r2SCAN+rVV10 gives TaMo2W3Al2 (C2, monoclinic) ((001)-plane biaxial strain: -1.5%, cell clamped out of plane) an electronic density of states near the Fermi level (within about 0.2 eV) of 0.281 states/eV per atom.
DFT (LDA) gives IrCo2Cu2Al5 (C2/m, monoclinic) (remark: doubtful: it includes the strain energy of another functional's geometry) an enthalpy of formation of -0.5 eV atom⁻¹.
DFT-PBEsol predicts that vanadium tetraphosphide (C2/c, monoclinic) ((100)-plane biaxial strain: +1.5%, cell clamped out of plane) has an electronic density of states near the Fermi level (within about 0.2 eV) of 0.467 states/eV per atom, an E_strained − E_unstrained of 5.819 meV atom⁻¹ and a mean biaxial stress (tension positive) of 3.988 GPa.
DFT-r2SCAN gives KCr2F7 (Cmmm, orthorhombic) (remark: not the ground state) an average volume per atom of 13 Å³/atom.